Computed values

Task: estimate the HISS result for the (010) AuAgS2 surface (space group C2/m) (film 7.2 angstroms in thickness).
Answer: theoretical band gap Eg 0.00 eV

Task: estimate the HSE03 result for the (100) NbTaHf2Ge2 surface (space group Immm) (film 3.8 angstroms in thickness).
Answer: theoretical band gap Eg 0.00 eV

Q: What does DFT-HSE06 give for the (010) AgNa2Cl3 surface (space group Immm) (film 11.1 angstroms in thickness)?
A: The theoretical band gap Eg is 4.31 eV.

Q: What does r2SCAN+SOC give for the (010) AlPt5 surface (space group Cmmm) (film 11.7 angstroms in thickness)?
A: The theoretical band gap Eg is 0.00 eV.

Task: estimate the DFT-r2SCAN result for In3ZnCo4Ir4Hf4 (space group P-43m).
Answer: theoretical band gap Eg 0.00 eV

Q: What does HSE12s give for a (10-10)-oriented slab of NiCo5Fe6 (~10 Å thick ({211} of the parent cubic lattice), outermost Fe replaced by Pt)?
A: The theoretical band gap Eg is 0.00 eV.

Q: What does DFT-HSE06 give for Co2LuY3Mg3 (space group Pm)?
A: The theoretical band gap Eg is 0.00 eV.

Task: estimate the HISS result for the (100) LaNaRb2F6 surface (space group I4/m) (film 12.7 angstroms in thickness).
Answer: theoretical band gap Eg 7.55 eV

Q: What does r2SCAN+SOC give for the (010) InLa2 surface (space group Pnma) (film 11.1 angstroms in thickness)?
A: The theoretical band gap Eg is 0.00 eV.

Q: What does DFT-HSE06 give for the (10-10) AgCa2 surface (space group P-62m) (film 21.2 angstroms in thickness)?
A: The theoretical band gap Eg is 0.00 eV.

Q: What does DFT-r2SCAN give for the (100) surface of VAlO3 (space group P21/m) (14.7 Å film) (remark: not the ground state)?
A: The theoretical band gap Eg is 0.86 eV.

Q: What does HSE12s give for Li3MnPt4Sn4 (space group P-43m) (remark: not the ground state)?
A: The theoretical band gap Eg is 0.00 eV.